Computed values

- ordered PdIn0.5Al0.5 in P4/mmm: HISS lowest zone-center optical phonon frequency (negative if imaginary) 88.38 1/cm
- B4N2PAs in Pmm2: PBEsol lowest zone-center optical phonon frequency (negative if imaginary) 198.3 1/cm
- Ga5P4Sb in I-4m2, on the lattice of Ga5As4Sb: HSE06 lowest zone-center optical phonon frequency (negative if imaginary) 61.15 1/cm
- K2CsAs in Fm-3m: r2SCAN lowest zone-center optical phonon frequency (negative if imaginary) 58.38 1/cm
- MoWSi4 in Cmmm, on the lattice of MoWGe4: r2SCAN lowest zone-center optical phonon frequency (negative if imaginary) 144.9 1/cm
- In2ScGaN4 in Cm: PBEsol lowest zone-center optical phonon frequency (negative if imaginary) 102.2 1/cm, mean electronic dielectric constant ε∞ 9.585, long-wavelength index of refraction (isotropic average) 3.096
- ZrSi2CGe2 in Imm2: PET-MAD-S 1.6 (machine-learned potential) lowest zone-center optical phonon frequency (negative if imaginary) 74.79 1/cm
- chalcopyrite copper gallium selenide: PBEsol lowest zone-center optical phonon frequency (negative if imaginary) 63.28 1/cm, lattice thermal conductivity at room temperature, averaged over x, y and z 9.688 W/m-K, κ_lat ⊥ c at room temperature 9.472 W/m-K, κL along the c axis at room temperature 10.12 W/m-K, mean κ_lat of the monoisotopic crystal at room temperature 9.801 W/m-K
- K3LuBr6 in R3: PBEsol lowest zone-center optical phonon frequency (negative if imaginary) 37.25 1/cm, mean electronic dielectric constant ε∞ 2.811, long-wavelength index of refraction (isotropic average) 1.677, birefringence n∥ − n⊥ relative to the optic axis -0.001
- TiNbSi4 in Amm2: PBEsol lowest zone-center optical phonon frequency (negative if imaginary) 152.1 1/cm, λ 0.447, mean free path le of conduction electrons at room temperature 5.340 nm
- lead tetrafluoride in Fdd2, at the lattice parameters of ZrF4: PBEsol lowest zone-center optical phonon frequency (negative if imaginary) 15.75 1/cm, mean electronic dielectric constant ε∞ 2.909, long-wavelength index of refraction (isotropic average) 1.706
- LaInSe2 in R-3m: PET-OMat-S (machine-learned potential) lowest zone-center optical phonon frequency (negative if imaginary) 42.44 1/cm
- ordered Sn0.4375Ge0.5625 in P3m1: r2SCAN lowest zone-center optical phonon frequency (negative if imaginary) 23.93 1/cm
- Ba3Zn2P4 in C2/m: HISS lowest zone-center optical phonon frequency (negative if imaginary) 53.73 1/cm
- Pd3Sr2Ge in R-3m: HSE06 lowest zone-center optical phonon frequency (negative if imaginary) 76.78 1/cm
- titanium mononitride in P-62m: PBEsol lowest zone-center optical phonon frequency (negative if imaginary) 195.2 1/cm
- RhAu2CsCl6 in R-3, at 6 GPa: PBEsol lowest zone-center optical phonon frequency (negative if imaginary) 25.59 1/cm
- AlGaB2N4 in Amm2: PET-OMAD-S (machine-learned potential) lowest zone-center optical phonon frequency (negative if imaginary) 189.4 1/cm, lattice thermal conductivity at room temperature, averaged over x, y and z 69.04 W/m-K, mean κ_lat of the monoisotopic crystal at room temperature 73.20 W/m-K
- tungsten digermanide in I4/mmm: HSE06 lowest zone-center optical phonon frequency (negative if imaginary) 168.0 1/cm
- ZnIr3 in P-6m2: r2SCAN lowest zone-center optical phonon frequency (negative if imaginary) 71.85 1/cm
- InY5 in P4/mmm: r2SCAN lowest zone-center optical phonon frequency (negative if imaginary) 59.03 1/cm
- ordered AlAs0.75Sb0.25 in Pmm2, ε_biax = +0.5% in the (001) plane: PBEsol lowest zone-center optical phonon frequency (negative if imaginary) 65.43 1/cm, lattice thermal conductivity at room temperature, averaged over x, y and z 36.22 W/m-K, mean κ_lat of the monoisotopic crystal at room temperature 36.59 W/m-K
- Rh2WMg in P4/mmm: WC lowest zone-center optical phonon frequency (negative if imaginary) 139.3 1/cm
- ordered AlAs0.2Sb0.8 in R3m, at 1 GPa: r2SCAN lowest zone-center optical phonon frequency (negative if imaginary) 40.41 1/cm, lattice thermal conductivity at room temperature, averaged over x, y and z 37.24 W/m-K, κ_lat ⊥ c at room temperature 41.52 W/m-K, mean κ_lat of the monoisotopic crystal at room temperature 38.09 W/m-K
- Al5Ti3 in Pmmm: PBEsol lowest zone-center optical phonon frequency (negative if imaginary) 184.8 1/cm
- NbCo5 in Cmmm: r2SCAN lowest zone-center optical phonon frequency (negative if imaginary) 147.3 1/cm
- Y2Si3Al3 in Pmmm: MACE-MPA-0 (machine-learned potential) lowest zone-center optical phonon frequency (negative if imaginary) -125.5 1/cm
- Ti2Ge3C5 in P3m1: r2SCAN lowest zone-center optical phonon frequency (negative if imaginary) 90.79 1/cm, lattice thermal conductivity at room temperature, averaged over x, y and z 90.28 W/m-K, κ_lat ⊥ c at room temperature 113.3 W/m-K, mean κ_lat of the monoisotopic crystal at room temperature 144.9 W/m-K
- palladium diantimonide in Fm-3m: PBEsol lowest zone-center optical phonon frequency (negative if imaginary) 121.4 1/cm
- Sn2BaTl2Te4 in C2/m: optB88-vdW lowest zone-center optical phonon frequency (negative if imaginary) 26.24 1/cm
- Ca4AsSbO in I4mm: LDA lowest zone-center optical phonon frequency (negative if imaginary) 90.53 1/cm
- 4H-ZnS in P63mc, +4.5% shear strain between [1-100] and [11-20]: PBEsol lowest zone-center optical phonon frequency (negative if imaginary) 54.00 1/cm, mean electronic dielectric constant ε∞ 6.078, long-wavelength index of refraction (isotropic average) 2.465 [experiment: unstrained ZnS (phase not stated): electronic permittivity = 5.1, refractive index = 2.4 (Ag-activated)]